Simulation summary

The reaction Si3H8(g) → SiH(SiH3)2* + H* (dissociative adsorption) at two bonded surface atoms (bare Si and bare Si) on Si(110) surface with its remaining dangling bonds terminated by H (cell cross-section 1.25 nm² parallel to the surface) was studied in RPBE//r²SCAN+rVV10 (remark: not checked against measurements), where its adsorption energy before reaction (negative if bound) equals 0.24 eV and its reaction energy with the separated reactants as the zero of energy, to the product equals -1.52 eV.